DFT results

borophosphosilicate glass (Si₂₈B₆P₄O₇₅, B:P:Si = 3:2:14), reaction B-O + H2S → B-SH + H-O of one molecule with one B-O bond, at one 1.36 Å bond selected for low product energy, attacked B coordinated by 3 O, leaving O by 1 B and 1 Si, B–O–Si angle 149° by rev-vdW-DF2 on r2SCAN+rVV10 geometries (remark: not checked against measurements; the glass is a bond-switching model) → energy of the pre-reaction complex relative to the gas-phase molecule and the bare glass -0.27 eV
a-SiO₂ with OH:Si = 1:6 (Si₃₆O₇₅H₆ cell), reaction Si-OH + CH3OH → Si-OCH3 + H2O of one molecule with one Si-OH bond, attack on the Si of one SiO4 unit, at a 1.62 Å bond selected for a low-lying product, leaving O attached to 1 H and 1 Si at an angle of 115° by r2SCAN on r2SCAN+rVV10 geometries (remark: not checked against measurements; the glass is a bond-switching model) → energy of the pre-reaction complex relative to the gas-phase molecule and the bare glass -0.38 eV
amorphous HfSiO4, reaction Hf-O + CH3OH → Hf-OCH3 + H-O of one molecule with one Hf-O bond, at one 2.02 Å bond picked as typical, with the attacked Hf bonded to 6 O, and the leaving O to 3 Hf at angles of 113° and 147° to the bond by PBE0-D3(BJ) on r2SCAN+rVV10 geometries (remark: not checked against measurements; a learned potential made the glass; other bonds change too; the search is unsure in glasses with a metal) → energy of the pre-reaction complex relative to the gas-phase molecule and the bare glass 0.20 eV
amorphous phase of Hf₂Si₂O₅N₂, reaction Si-O + HCl → Si-Cl + H-O of one molecule with one Si-O bond, at one 1.6 Å bond picked for a low transition state and for a low product, with the attacked Si bonded to 3 O and 1 N, and the leaving O to 1 Si and 1 Hf at an angle of 137° to the bond by r2SCAN+rVV10 (remark: not checked against measurements; a learned potential made the glass; the search is unsure in glasses with a metal) → energy of the pre-reaction complex relative to the gas-phase molecule and the bare glass 0.13 eV
hydrogenated a-SiC containing 42 atom % H (Si₄₀C₄₄H₆₀ supercell), reaction Si-C + H2S → Si-SH + H-C of one molecule with one Si-C bond, attack at Si in 4-fold C coordination, breaking a typical 1.9 Å bond to C, which has 2 H and 2 Si nearest neighbors and bond angles of 106°, 108° and 109° with that bond by r2SCAN+rVV10 (remark: not checked against measurements; the glass is a bond-switching model) → energy of the pre-reaction complex relative to the gas-phase molecule and the bare glass 0.47 eV
amorphous phase of GeSe₂, reaction Ge-Se + HCl → Ge-Cl + H-Se of one molecule with one Ge-Se bond, attack at the Ge of one GeSe4 unit, 2.4 Å bond picked for low final-state energy, leaving Se shared by 2 Ge with a bridging angle of 79° by r2SCAN on r2SCAN+rVV10 geometries (remark: not checked against measurements; a learned potential made the glass) → energy of the pre-reaction complex relative to the gas-phase molecule and the bare glass -0.18 eV
amorphous phase of GeSe, reaction Ge-Se + H2 → Ge-H + H-Se of one molecule with one Ge-Se bond, a 2.38 Å bond chosen as representative, in a 105° Ge–Se–Ge bridge, with 2 Se and 2 Ge on the attacked Ge and 2 Ge on the leaving Se by r2SCAN on r2SCAN+rVV10 geometries (remark: not checked against measurements; a learned potential made the glass) → energy of the pre-reaction complex relative to the gas-phase molecule and the bare glass 0.69 eV
amorphous InGaZnO4, reaction Zn-O + NH3 → Zn-NH2 + H-O of one molecule with one Zn-O bond, at one 1.95 Å bond picked for a low transition state and for a low product, with the attacked Zn bonded to 4 O, and the leaving O to 2 Zn, 1 Ga and 1 In at angles of 90°, 104° and 157° to the bond by PBE0-D3(BJ) on r2SCAN+rVV10 geometries (remark: not checked against measurements; a learned potential made the glass; other bonds change too; the search is unsure in glasses with a metal) → energy of the pre-reaction complex relative to the gas-phase molecule and the bare glass -0.86 eV